With binary-encounter-Bethe (BEB) theory on G0W0 levels//ωB97X-D3(BJ), we obtain for gaseous HBr (name: hydrogen bromide) (remark: not checked against measurements) an incident electron energy at maximum ionization cross section of 62 eV.
Calculations on cleavage through a sheet of Ga on Cu sites in the (100) plane of Cu (Fm-3m) (3.92 Ga per nm² or 1 per 4 primitive cells of the plane, neutral cell, cut between atomic planes 1.79 Å apart) with r2SCAN meta-GGA yield a tensile stress across the cleavage plane when rigidly opened by 2.2 Å of 4.34 GPa.
With r2SCAN meta-GGA, we obtain for an O atom (bonded to 2 In and 1 Ga; 3.27 Å from the defect) at an O vacancy (charge 0; the missing O was bonded to 1 In and 2 Ga; nearest metals Ga at 1.2 Å, In at 2.2 Å, Ga at 2.6 Å, Ga at 2.8 Å and Ga at 3.5 Å) in amorphous oxide of In and Ga in the atomic ratio 1:2 (remark: such values missed their lab check; a learned potential made the glass; the sign means little, as η is near 1) a ¹⁷O C_Q of 4.19 MHz and an EFG asymmetry parameter η of 1.
With PBEsol on r²SCAN+rVV10 geometries, we obtain for a short-circuited Ru(0001)/Hf0.5Zr0.5O2(111)/Ru(0001) capacitor with a polar Pca2_1 film (6 cation planes, ordered alloy film, hcp Ru strained in-plane to the film, monodomain with abrupt interfaces, P from cubic fluorite, top electrode's first atomic layer swapped entirely for Nb, down-polarized (away from the top interface)) (remark: not checked against measurements) a ΔΦ_Bn at the top interface vs. the unmodified interface of -0.77 eV.
Calculations on a C atom (bonded to 3 H and C; 1.8 Å above the adsorbate-free surface's top heavy atom) of intact adsorbed Hf(MeCp)2Me(OMe) on dehydrated amorphous SiO2 with strained, exposed Si sites and 1.4 free OH/nm² (areal coverage of 0.69 per square nanometer) with HSE06 ΔSCF on r²SCAN+rVV10 geometries (remark: not checked against measurements; one small patch, and a learned potential made the glass; the surface is metastable, as it has a lower form) yield a core-level C 1s binding-energy shift (relative to C bonded to 3 H and C in gaseous Hf(MeCp)2Me(OMe), 1.50 Å from its heavy neighbour) of -0.06 eV.
With binary-encounter-Bethe (BEB) theory on Hartree-Fock orbitals with an ωB97M-V threshold, we obtain for gaseous Pt(vtms)(CO)2 (name: dicarbonyl(vinyltrimethylsilane)platinum) (remark: not checked against measurements) a total cross section for ionization by electron impact at 10 eV of 0.180 Å², a total cross section for ionization by electron impact at 12 eV of 0.926 Å², a total cross section for ionization by electron impact at 15 eV of 3.25 Å², a total cross section for ionization by electron impact at 20 eV of 8.73 Å², a total cross section for ionization by electron impact at 30 eV of 17.5 Å² and a total cross section for ionization by electron impact at 50 eV of 25.0 Å².
Calculations on substitutional N on an O site near the amorphous HfO2/amorphous InGaZn4O7 interface (site in the amorphous HfO2 film, 1.7 Å off interface 2, CN = 3 (Hf)) with HSE06 hybrid DFT (remark: one site in one model; includes a wider rearrangement of the stack; not converged with the cell's size; this method missed its lab check) yield an effective correlation energy U_eff at charge state +4 of 0.91 eV.
With HSE06 on r²SCAN+rVV10 geometries, we obtain for 4 layers of GaSe stacked AbbA BccB CbbC BaaB (anion sites in capitals) (sites labeled bottom to top, uppercase for anions and lowercase for cations) (remark: not checked against measurements) a layer 1 character of the conduction-band minimum (bottom layer = 1) of 21 %, a layer 2 character of the conduction-band minimum (bottom layer = 1) of 32 %, a layer 3 character of the conduction-band minimum (bottom layer = 1) of 30 % and a layer 4 character of the conduction-band minimum (bottom layer = 1) of 17 %.
Calculations on the N_Si–H complex near the Si(001)/Si4O5N2 interface (3.9 Å on the silicon side of interface no. 1) with HISS (remark: one site in one model; not checked against measurements) yield a hydrogen binding energy (positive when bound, relative to the free atom) for a charge-conserving reaction at q = 0 of 3.28 eV, a binding energy relative to an isolated H atom with the Fermi level at the Si valence band maximum (positive = bound) of 2.99 eV, an energy required to remove H as a free atom with E_F at the center of the Si bandgap of 3.28 eV and a binding energy E_b with respect to a free H atom (E_F at the Si CBM, E_b > 0 if bound) of 3.11 eV.
With ωB97M-V/SMD//B3LYP-D4, we obtain for the fifth intermediate in the aqueous cleavage of the B-N bond of B(NH2)2-NHB(NH2)2 (a cluster model of boron nitride) by acid hydrolysis with H3O⁺ (3 further explicit waters, etchant at 1 mol/L, associative path; at this point: adduct) a WBI(B–N_leaving) of 0.63, an IAO charge on the central B atom of 0.81 e, an IAO charge q(N) of the leaving atom of -0.71 e and a Wiberg bond index (WBI) for the new B-O bond of 0.92.
Calculations on the reaction Si-Si + NH3 → Si-NH2 + H-Si of one molecule with one Si-Si bond in amorphous Si40O70 cell representing SiOₓ at x = 1.75 (cleaving one typical 2.35 Å bond, attacked Si center with 3 O and 1 Si ligands, leaving Si with 3 O and 1 Si, angles to the bond at the leaving atom 102°, 103° and 132°) with r²SCAN+rVV10 (remark: the glass is a bond-switching model) yield a ZPE(pre-reaction complex) − ZPE(free molecule) − ZPE(empty glass) of 0.08 eV.
Calculations on gaseous Cr(CO)5(NH3) (name: amminepentacarbonylchromium) with binary-encounter-Bethe (BEB) theory on Hartree-Fock orbitals with an ωB97M-V threshold (remark: not checked against measurements; its ionization threshold is unsure) yield a rate coefficient for ionization by electron impact (Maxwell–Boltzmann distribution, k_BT_e = 2 eV) of 8.5e-16 m³/s, a rate coefficient for ionization by electron impact (Maxwell–Boltzmann distribution, k_BT_e = 3 eV) of 4.4e-15 m³/s, a rate coefficient for ionization by electron impact (Maxwell–Boltzmann distribution, k_BT_e = 5 eV) of 2.2e-14 m³/s and a rate coefficient for ionization by electron impact (Maxwell–Boltzmann distribution, k_BT_e = 10 eV) of 1.1e-13 m³/s.
With HSE06 hybrid DFT, we obtain for vanadium substituting for silicon adjacent to the carbon self-interstitial in 4H-silicon carbide (P63mc) (4H polytype, charge 0, spin 1/2, on the quasi-cubic site of Si, about Cs symmetry, nucleus: C with 3 Si at 1.85 to 1.86 Å and 1 V at 1.97 Å, 1.97 Å from the atom with the most spin, mean of 2 alike) an A(¹³C) principal value (smallest in magnitude) of -9.46 MHz, an intermediate-magnitude principal value of the ¹³C hyperfine tensor of -15.1 MHz, a largest-magnitude principal value of the ¹³C hyperfine tensor of -15.4 MHz and a part of the ¹³C hyperfine constant a_iso due to core-electron spin polarization of 1.95 MHz.
Calculations on Sn on Si's site near the interface of SiO2 on Si0.75Ge0.25(001) strained to Si (site in the amorphous SiO2 film, 1.1 Å off interface 1, CN = 4 (O)) with HSE06 hybrid DFT (remark: one site in one model) yield a total spin magnetic moment (q = 0) of 0.00 μB, a nearest-neighbor distance of the Sn atom, to O, charge state 0 of 1.956 angstrom and an intrinsic atomic orbital charge, Sn atom, q = 0 of 1.36 e.
Calculations on an O atom (bonded to 4 In; 3.88 Å from the defect) at interstitial H (charge -1; as a hydroxyl; nearest metals Zn at 2.3 Å, In at 2.4 Å, In at 2.5 Å, In at 3.0 Å and In at 3.2 Å) in amorphous In-Ga-Zn oxide (In:Ga:Zn = 3:1:1) with HSE06 on r²SCAN geometries (remark: such values missed their lab check; a learned potential made the glass; it may ionize in a larger cell; metals trap two of the electrons, and in HSE06 such forms are almost never as stable as charge +1) yield a ¹⁷O C_Q of -2.72 MHz.
Calculations on the band of the torsion of SH bonded to Zn (mixed with the torsion of SH2 bonded to Zn; one mode per cell) at the reacting site before the step S-H* + MoO2Cl2 → S-MoO2Cl* + HCl on cubic (zinc-blende) ZnS(110) with H2S adsorbed two-thirds molecularly and one-third dissociatively as SH and H, at one molecule per surface Zn site (1.2 nm² supercell) with r²SCAN+rVV10 (remark: less sure, as it couples to atoms that were held) yield a band position (harmonic approximation) of 424 cm⁻¹ and a harmonic wavenumber after deuteration (H → D) of 302 cm⁻¹.
Calculations on wurtzite AlN with Zn on 8.33% of the cation sites and Hf on 8.33% of the cation sites ((0001) film at +3% biaxial strain, one quasi-random Al40Zn4Hf4N48 cell, uniform polarization reversal through the layered hexagonal structure) with r²SCAN+rVV10 yield a saddle-point volume per cation site of 20.04 Å^3, a (c/a)_TS of 1.340 and a computed VBM–CBM gap (at the transition state) of 2.62 eV.
Calculations on the band of the Hf-O stretch of OH bonded to Ga and Hf (one mode per cell) at the reacting site after the step O-HfCl3* + H2O → O-HfCl2(OH)* + HCl (earlier: HfCl4 binds at O-H and loses Cl as HCl) on a-InGaZnO4 surface at a coverage of 6.9 OH/nm² (1.2 nm² supercell) with DFT (PBEsol) (remark: not checked against measurements; one small patch, and a learned potential made the glass; other bonds also changed, which the equation doesn't show; the product may have lower forms; rough, from few k-points) yield an in-plane IR intensity per cell (x + y) of 220 km/mol.
Calculations on carbon substituting for oxygen adjacent to niobium substituting for hafnium in monoclinic hafnium oxide (P21/c) (charge -2, spin 1/2, on the O site with 4 Hf at a mean 2.20 Å, about C1 symmetry, nucleus: Hf with 6 O at 2.06 to 2.27 Å and 1 C at 2.20 Å, 3.43 Å from the atom with the most spin) with r²SCAN on HSE06 geometries yield a Voronoi spin population of the atom of 0.013 electrons.
With HSE06 hybrid DFT, we obtain for Pt on Si's site next to Sn on Si's site in diamond cubic Si (Fd-3m) (charge -1, spin 1/2, about C1 symmetry, nucleus: Pt with 3 Si at 2.31 Å and 1 Sn at 2.56 Å, part of the defect and with the most spin) (remark: transition-metal guests' couplings missed their lab check; sensitive to the k-mesh; much of the isotropic part may be the PAW potential's error; rough, as it's sensitive to the k-mesh; the orbital term is left out, and may be large) a smallest-magnitude principal ¹⁹⁵Pt HFCC of 309 MHz, a ¹⁹⁵Pt hyperfine A-tensor eigenvalue of intermediate magnitude of -442 MHz, a principal component of A(¹⁹⁵Pt) with the largest absolute value of -615 MHz and a ¹⁹⁵Pt isotropic hyperfine coupling, core-polarization part of -117 MHz.
Calculations on 2H-WS2 (P63/mmc) substitutionally doped with technetium to 7.7×10²⁰ cm⁻³ (4.17% of the tungsten sites) (bulk van der Waals crystal, ordered neutral dopants, lattice fixed at undoped-host r2SCAN+rVV10 values, mm2 (C2v) site, without spin-orbit coupling) with TASK on r²SCAN+rVV10 geometries (remark: not checked against measurements; another form is close in energy, and other methods may prefer it) yield an atom-projected weight of Tc at the conduction band edge E_C of 3.0 % and a CB edge exchange splitting (minority spin minus majority spin) of 0.012 eV.
With r2SCAN meta-GGA, we obtain for amorphous HfAl2O5 with one added Na atom (q = +1 e, averaged over the simulation cells) (remark: a learned potential made the glass) a Na Bader charge, transition-state configuration of migration of 0.84 e, a total magnetization at the diffusion saddle point of 0.0 μB, a d_min(Na–X), X = any atom, migration saddle point of 2.12 angstrom and a deformation energy of the glass at the diffusion transition state of 0.44 eV.
Calculations on iron diffusion via vacancies in tetragonal dititanium nitride (P42/mnm) (replacing titanium, with a titanium-site vacancy as its partner) with r2SCAN meta-GGA (remark: this method missed its lab check) yield an extrinsic diffusion activation energy (fixed vacancy concentration) of 2.00 eV.
Calculations on an isolated Mn adatom on Ag(111) under 3% biaxial compressive strain with transition-state theory on RPBE with r²SCAN+rVV10's prefactor (remark: not checked against measurements; only a scale, as the barrier is under 3 kT) yield a k_hop per path along the easiest direction (T = 25 °C) of 4.6e+11 s⁻¹, a k_hop per path along the easiest direction (T = 100 °C) of 5.8e+11 s⁻¹, a k_hop per path along the easiest direction (T = 250 °C) of 7.7e+11 s⁻¹ and a k_hop per path along the easiest direction (T = 400 °C) of 9e+11 s⁻¹.
With r2SCAN meta-GGA, we obtain for AlSb (F-43m) (in tension along [100], other stresses relaxed) a shortest Al–Sb bond length at peak stress among bonds present in the unstrained crystal of 2.89 angstrom and a maximum Al–Sb bond length at peak stress (bonds as defined in the unstrained crystal) of 2.89 angstrom.
Calculations on HCOOH* decomposition into HCO* and OH* on the Ir(211) surface carrying 1.6 acac groups per nm² (1.82 nm² cell, acac: acetylacetonate) with rev-vdW-DF2 (remark: not checked against measurements; the layer rearranges into a lower form than its reference; the layer has a lower arrangement that the search missed; the search may have missed a lower arrangement of the layer) yield a reaction energy with each species adsorbed separately of -0.88 eV.
With r²SCAN ΔSCF on r²SCAN+rVV10 geometries, we obtain for a Cl atom (bonded to Al; accepting an H bond from O; one of 3 alike) of intact adsorbed AlCl3 on β-Si3N4 (0001) with surface densities of 6.0 nm⁻² for OH and 6.0 nm⁻² for NH (areal coverage of 0.67 per square nanometer) (remark: its lab check passed, but had no case like this; the surface is metastable, as it has a lower form; a bond of the surface opens) a Cl 2p3/2 binding energy (referenced to the vacuum level of the adsorbate-free surface, calibrated to one measured line) of 204.68 eV.
Calculations on the reaction Cr* + F* + H(Me2amd)(g) → Cr(Me2amd)* + HF(g) (Me2amd = N,N'-dimethylacetamidinate) at a top Cr atom (originally bonded to 5 F) on fivefold-coordinated site on CrF3(01-12) (surface unit cell of 1.27 nm²) with HSE06-D3(BJ)//r²SCAN+rVV10 (remark: not checked against measurements) yield a reaction energy of the ligand's uptake of -1.19 eV.
With PBE0-D3(BJ)//ωB97X-D3(BJ), we obtain for the gas-phase abstraction SiH(N(CH3)2)3 + O → SiH(N(CH2)(CH3))(N(CH3)2)2 + OH a 298 K reaction enthalpy of -56.7 kJ/mol.
With PBEsol ΔSCF on r²SCAN+rVV10 geometries, we obtain for a surface Zn atom (bonded to 3 O; 1.3 Å below the adsorbate-free surface's top heavy atom) beside reacted AlEt3 (split into C4H10Al (on O) and C2H5 (on Zn)) on hydroxyl-terminated wurtzite ZnO(0001) with bridging OH at a surface density of 5.6 nm⁻² (areal coverage of 0.92 per square nanometer) (remark: its lab check passed, but had no case like this; the slab has an unscreened polarization field; the slab's own field lowers the top's lines by roughly 0.2 eV against the substrate's; its calibration, in a metal, may not carry over; other products may be lower) a Zn 2p3/2 binding energy (referenced to the vacuum level of the adsorbate-free surface, calibrated to one measured line) of 1024.49 eV.
Calculations on the band of the antisymmetric C-H stretch of CH3 bonded to N (mixed with the symmetric C-H stretch of CH3 bonded to N; the 3rd highest in wavenumber of 3 such; one mode per cell) at the reacting site after the step Hf(NMe2)4 → Hf(NMe2)3* + NMe2* on GaN(10-10), clean surface (1.0 nm² supercell) with r²SCAN+rVV10 (remark: the product may have lower forms) yield a mean internuclear distance r of the bonds taking part in the stretch of 1.103 angstrom, a bond-projected interatomic force constant in Cartesian coordinates of 26.7 eV/Å² and a portion of the band attributable to the stated motion of 55 %.
Calculations on a Ta vacancy in a stack of amorphous SiO2 between TaN(001) electrodes with 4.0 more O per nm² (electrode termination layer at interface 1, bonded to 5 N and 1 O atoms, sheet density 8.0×10¹³/cm²) with LAK (remark: one site in one model; includes another atom's leaving its site; only its sign was checked against measurements) yield a ΔSBH for electrons (positive = increase in effective work function) of -0.07 eV.